First-principles data

O in the core of the Σ5 (001) CSL twist boundary in bcc Mo (interstitial segregant, 1.01 atoms/nm² of boundary) was studied in r2SCAN, where its shortest O-Mo contact equals 2.17 Å, its Bader charge on the oxygen solute equals -1.26 e and its grain boundary expansion relative to the clean boundary, measured along the boundary normal equals 0.04 Å.